Simulation summary

Compound  System  Method  Remark  Result
amorphous In2O3  -  HISS  a learned potential made the glass; larger cells give narrower gaps  computed band gap with tail states 2.92 eV
OH-terminated amorphous Al₂O₃ (7.2 OH nm⁻²)  reaction O-H* + AlMe2(OiPr) → O-AlMe(OiPr)* + CH4 (AlMe2(OiPr) = isopropoxodimethylaluminium) at a full inhibitor layer of (dimethylamino)trimethylsilane (bound by SiMe3(NMe2) + H* → SiC3H9* + C2H7N; 2.7 per nm²), less one molecule per cell,, A = 1.11 nm² per cell  rev-vdW-DF2//r2SCAN+rVV10  not checked against measurements; one patch of a glass that a learned potential made; the slab has a lower form  transition-state level, with the zero of energy at the separated reactants -1.46 eV; reaction barrier from the adsorbed state 0.68 eV; transition-state destabilization by the inhibitor (positive if raised), inhibited minus uninhibited surface at their respective best sites 0.14 eV; adsorbed-product state energy with respect to the isolated reactants -2.34 eV; overall reaction energy, separated reactants to separated products -3.35 eV
free-standing (010) slab of polar orthorhombic (Pca21) ZrO₂ with 6 cation layers  polar along c, both faces bare  one-shot HSE06 on r2SCAN+rVV10 orbitals and geometries  this method missed its lab check; the k-mesh can miss a band edge  ionization energy from the bulk VBM averaged over both surfaces 8.41 eV
the gas-phase reaction Ga(NMe2)3 + H2O → Ga(NMe2)2(OH) + HNMe2  -  transition-state theory on ωB97M-V//PBE0-D3(BJ)  not checked against measurements; the reactants first form a complex; the barrier from the reactants' complex may be much higher  log10 of the rate per molecule in s⁻¹ at a co-reactant partial pressure of 100 Pa and 200 °C 4.3; log10 of the rate per molecule in s⁻¹ at a co-reactant partial pressure of 100 Pa and 300 °C 4.0; log10 of the rate per molecule in s⁻¹ at a co-reactant partial pressure of 100 Pa and 400 °C 3.8